Simulation summary

Bi2Ca3Ho3Mn in P-62m; r2SCAN (remark: 4f moments left out); net magnetization 0.16 Bohr magnetons per atom
Ca4O6Pt in R-3c; r2SCAN; net magnetization 0.00 Bohr magnetons per atom